Computed values

compound & space group & case & functional & remark & result \\
\hline
orthorhombic Rb$_{6}$In$_{3}$As$_{5}$ & Cmce, #64 & - & r2SCAN+rVV10 & - & enthalpy of formation -0.57 eV atom⁻¹ \\
monoclinic CuBeF$_{4}$ & P2$_{1}$/c, #14 & - & r2SCAN+U+rVV10 & without LO-TO splitting & maximum zone-center phonon frequency (no LO-TO splitting) 894 cm-1 \\
trigonal KPrSnSe$_{3}$(0001) surface & P3m1, #156 & - & r2SCAN+rVV10 & - & surface energy σ 0.36 J m-2 \\
trigonal W$_{4}$B$_{4}$Se$_{11}$S & P$\bar{3}$m1, #164 & - & r2SCAN+rVV10 & - & bulk modulus B$_{0}$ 49 GPa \\
trigonal Ca$_{2}$CdTe$_{3}$ & P$\bar{3}$m1, #164 & - & r2SCAN & - & calculated bandgap energy 1.53 eV \\
orthorhombic MgSeO$_{3}$ & Pnma, #62 & - & r2SCAN+rVV10 & - & cell volume per atom 11.2 Å³/atom \\
hexagonal RbBaBi & P$\bar{6}$2m, #189 & temperature: 300 & Boltzmann equation in PET-MAD, on a structure that the potential relaxed and DFT didn't & - & coherence fraction κ$_{C}$/κ$_{L}$ at 300 K (MLIP, BTE) 15.51 %; relative contribution of four-phonon processes to the scattering of heat-carrying modes at 300 K, from the Boltzmann transport equation with a machine-learned potential 13.7 %; phonon MFP at 50% of cumulative κ$_{L}$ at 300 K from the Boltzmann transport equation with an MLIP 9.5 nm; lattice contribution to the a-axis thermal conductivity at 300 K (MLFF + BTE) 0.49 W/m·K; κ$_{L}$ along b at 300 K (BTE, MLIP) 0.49 W/m·K; κ$_{L}$,c(300 K) from MLIP + phonon BTE 0.53 W/m·K \\
monoclinic Cs$_{2}$LuGaO$_{4}$ & Cc, #9 & - & r2SCAN & - & enthalpy of formation -2.41 eV atom⁻¹ \\
trigonal ZnBe$_{15}$O$_{16}$ & P3m1, #156 & - & r2SCAN & - & shear modulus 145 GPa; Young's modulus (Y) 357 GPa \\
rhombohedral AlTi$_{4}$Si$_{2}$N$_{8}$ & R$\bar{3}$m, #166 & - & r2SCAN & - & D$_{calc}$ 4.38 g/cm^3; energy relative to competing phases 97 meV atom⁻¹; cohesive energy 6.23 eV atom⁻¹; DOS at the Fermi level 0.20 per eV per atom \\
YInSnTe3 & P3m1 & - & r2SCAN+rVV10 & - & D$_{calc}$ 5.91 g/cm^3; energy relative to competing phases 54 meV atom⁻¹; cohesive energy 3.84 eV atom⁻¹; DOS at the Fermi level 0.03 per eV per atom \\
monoclinic Al$_{2}$Si$_{2}$O$_{7}$ & C2/c, #15 & temperature: 300 & r2SCAN & - & κ$_{L}$ along the highest-κ direction at 300 K (r2SCAN, BTE) 24.00 W/m·K; r2SCAN-BTE orientationally averaged lattice thermal conductivity at 300 K in the isotopically pure limit 21.69 W/m·K; relative weight of four-phonon processes in the scattering of heat-conducting phonons at 300 K (r2SCAN Boltzmann transport) 8.3 %; r2SCAN BTE mean free path Λ$_{50}$ at 50% thermal conductivity accumulation at 300 K 132.8 nm; κ$_{ph}$,a (300 K, r2SCAN BTE) 21.01 W/m·K; phonon thermal conductivity along b at 300 K from r²SCAN Boltzmann transport calculations 19.92 W/m·K \\